## WOBr$_4$ in I4, No. 79
derived from G₀W₀@r2SCAN results
theoretical absolute difference between the G0W0 band gap and 1.7 eV: 0.61 eV

## SnAsBr in P-3m1, No. 164, start: r²SCAN
derived from G₀W₀@r2SCAN results
theoretical absolute difference between the G0W0 band gap and 1.7 eV: 0.08 eV